Simulation summary

| crystal | case | theory | remark | result |
|---|---|---|---|---|
| reaction Al(hfac)Cl2* → Al(hfac)Cl* + Cl* on Al-terminated θ-CuAl2(001) | hfac: hexafluoroacetylacetonate | RPBE//rev-vdW-DF2 | - | activation barrier from the adsorbed reactant 0.41 eV; energy of the transition state relative to the gas-phase reactant -0.37 eV |
| H-transfer step from adsorbed COOH to the Cu(111) surface, COOH* → CO2* + H* | - | optB88-vdW//rev-vdW-DF2 | the same calculation in rev-vdW-DF2 missed its lab check | activation barrier from the adsorbed reactant 1.28 eV |
| the reaction C2H4* → CH2CH* + H* on Si-terminated IrSi(011) (axes b < a < c) | - | r2SCAN+rVV10//rev-vdW-DF2 | the same calculation in rev-vdW-DF2 missed its lab check | activation barrier from the adsorbed reactant 0.79 eV; energy of the transition state relative to the gas-phase reactant -0.65 eV |
| C2H4(a) → 2 CH2(a) step on a tetragonal WSi2(112) slab with Si termination | - | rev-vdW-DF2 | this method missed its lab check | activation barrier from the adsorbed reactant 1.71 eV; energy of the transition state relative to the gas-phase reactant 0.31 eV |
| decomposition of adsorbed Mo(PF3)6 to adsorbed Mo(PF3)5 and adsorbed PF3 on the Mo(110) surface | - | RPBE//rev-vdW-DF2 | only an estimate, as no saddle converged; a reactant or product has no intact minimum; further bonds break past the saddle; the reactant is unbound in this method, so this means little | activation barrier from the adsorbed reactant 2.18 eV |
| reaction cyclo[CH(SiCl)CHCHCHCH]* → (Cp)* + SiCl* on Si/Ti-terminated C54-TiSi2(131) (axes a < b < c) | - | r2SCAN+rVV10//rev-vdW-DF2 | the same calculation in rev-vdW-DF2 missed its lab check; an earlier saddle may be higher | activation barrier from the adsorbed reactant 0.29 eV |
| the reaction Si(CH3)3(N(C(CH3)(NCH3))(CH3))* → Si(CH3)2(N(C(CH3)(NCH3))(CH3))* + CH3* on Ru(0001) | - | rev-vdW-DF2 | this method missed its lab check | activation barrier from the adsorbed reactant 0.54 eV; energy of the transition state relative to the gas-phase reactant -1.52 eV |
| breakdown of CCHCHCHCC already adsorbed on rhodium (211) into CCHCHCHC* and adsorbed C | - | RPBE//rev-vdW-DF2 | - | activation barrier from the adsorbed reactant 1.14 eV |